Calculated properties

According to PET-OMat-S (machine-learned potential), the (110) cubic PdAl₂ surface [#225] (6.2 Å film) has a surface energy of 1.14 J/m2. According to r2SCAN+D4, a neutral Cl vacancy in Ca2NCl [P63/mmc] (32-atom cell) has a net spin moment of the cell of 1 μB and a largest spin moment on one atom of 0.017 μB. According to MS0, Sr3YPd4 [Cm] (remark: doubtful: it includes the strain energy of another functional's geometry) has an energy of mixing from YPd and SrPd in the Cmcm structure of 36.79 meV/atom. According to GGA-PBEsol, the (110) tetragonal Ti₄MoNi surface [#123] (4.4 Å film) has a surface energy of 2.06 J/m2. According to WC, the (110) orthorhombic NbPt₂ surface [#71] (11.4 Å film) (remark: doubtful: it includes the strain energy of another functional's geometry) has a surface energy of 2.15 J/m2. At the AM05 level, a (101) surface slab of CuGa₂Te₄ (about 10 Å thick (on the ordered crystal's own axes), with Se for the outermost Te) shows a work function of 5.25 eV. According to r2SCAN+D3(BJ), a neutral native calcium interstitial in hexagonal CaPt₃Cu₂ [#191] (36-atom cell, from the pure elements) (remark: doubtful) has a formation energy of -0.22 eV. According to HSE, substitutional zirconium on the tantalum site (site 2 of 2) in orthorhombic HfTa₂NbC₄ [#25] (1 in 8) has a substitution energy of -0.67 eV. At the r²SCAN level, the (101̄0) hexagonal Nb₂NiAl₃ surface [#194] (8.9 Å film) shows a density of states within about 0.2 eV of the Fermi level of 0.587 states/eV per atom. According to HSE, the (110) tetragonal Ti₃RuZn₂ surface [#123] (10.9 Å film) has a work function of 4.56 eV. At the DSH level, substitutional phosphorus on the bismuth site in rhombohedral Na₂Li₂CaBi₂ [#166] (1 in 8) shows a calculated widest gap near the Fermi level of 1.060 eV and a calculated gap between filled and empty levels of 1.060 eV. At the r²SCAN level, tetragonal Cs₂PdF₄ [#123] shows a lattice constant a of 6.564 Å and a lattice constant c of 3.978 Å. At the GGA-PBEsol level, tetragonal TiCoAl₅ [#123] shows a reflectance at 589 nm of 47.23 %, a refractive index at 589 nm of 3.302, an extinction coefficient at 589 nm of 2.553, a refractive index at 193 nm of 0.943 and an extinction coefficient at 193 nm of 2.772. According to PET-MAD-S 1.6 (machine-learned potential), La substituting for Mo in MoP [P3m1] (1 in 18) has a substitution energy of 2.10 eV. According to DFT-LDA, cubic Nb₃Al₂C [#213] has a formation energy of -0.51 eV/atom. At the r²SCAN level, the (010) orthorhombic PbCd₃Se₂Te₂ surface [#38] (10.1 Å film) shows an ionization energy of 5.41 eV. According to HSE, substitutional hafnium on the calcium site in tetragonal CaMgSn₆ [#123] (1 in 4) has a density of states within about 0.4 eV of the Fermi level of 0.391 states/eV per atom. At the AM05 level, a neutral native rhodium interstitial in hexagonal La₆RhZn₂ [#189] (27-atom cell, from the pure elements) (remark: doubtful: it includes the strain energy of another functional's geometry) shows a formation energy of -1.20 eV. According to vdW-DF2, tetragonal Mg₃Sc₄Al [#123] has a density of states within about 0.4 eV of the Fermi level of 0.990 states/eV per atom. At the GGA-PBEsol level, a neutral arsenic vacancy in monoclinic SrAsH [#11] (48-atom cell, from the pure elements) (remark: doubtful) shows a formation energy of 1.64 eV. At the r2SCAN+SOC level, substitutional strontium on the barium site in orthorhombic BaPtAuAs₂ [#67] (1 in 6) shows a density of states within about 0.4 eV of the Fermi level of 0.290 states/eV per atom. According to rev-vdW-DF2, triclinic Hf₂Pt₄Se₈TeS₃ [#1] has a density of 8.092 g/cm³, a mean distance to the nearest neighbour of 2.509 Å, a lattice constant a of 7.023 Å, a lattice constant b of 7.025 Å, a lattice constant c of 9.423 Å and a mean distance from Te to its 3 nearest neighbours of 2.837 Å. According to HSE, substitutional arsenic on the bismuth site in hexagonal YbAgBi [#186] (1 in 12) (remark: doubtful: it includes the strain energy of another functional's geometry) has a substitution energy of -0.31 eV. According to HSE03, the (112̄0) rhombohedral Sc₄RhAu₂Ag surface [#166] (4.7 Å film) (remark: doubtful: it includes the strain energy of another functional's geometry) has a surface energy of 1.15 J/m2. At the HSE level, monoclinic In₂Al₃GaN₆ [#6] shows an energy of mixing from InGa2N3 and InAl2N3 in the Pmn21 structure of -4.400 meV/atom. According to GGA-PBEsol, Ti2NbVO8 [Imm2] has a longitudinal speed of sound in a polycrystal of 8.668 km/s, a transverse speed of sound in a polycrystal of 4.645 km/s and an elastic Debye temperature of 704.1 K. According to HSE, a neutral antimony vacancy (site 2 of 3) in monoclinic Ga₂Al₆As₅Sb₃ [#8] (48-atom cell) (remark: doubtful: the moment doesn't fit the electron count, so bands are partly filled on this k-mesh) has a calculated gap between filled and empty levels of 0.000 eV, a net spin moment of the cell of 0.500 μB and a largest spin moment on one atom of 0.108 μB. At the PBEsol+DMFT level, a neutral Ba vacancy (12-fold site) in Ba3Rh2O7 [I4/mmm] (24-atom cell) shows a largest lasting moment of a d shell in the paramagnet of 0.560 μB and a largest instantaneous moment of a d shell of 1.509 μB. At the GGA-PBEsol level, the (001) surface of orthorhombic CaTiO3 [Pnma] (10.7 Å film) shows an electron affinity of 3.47 eV. According to PET-MAD-S 1.6 (machine-learned potential), a neutral rhodium vacancy in rhombohedral Sr₂Rh₃Sn [#166] (24-atom cell, from the pure elements) has a formation energy of 1.03 eV. At the r²SCAN level, the (110) tetragonal La₅PtZn₄ surface [#123] (5.2 Å film) (remark: doubtful: the cells may differ in a second way, such as a distortion that only some of them made, so their differences needn't come from the stated change) shows a surface energy of 0.86 J/m2. At the HSE level, the (010) monoclinic V₂IrTe₆ surface [#12] (7.9 Å film) shows a calculated band gap of 0.00 eV.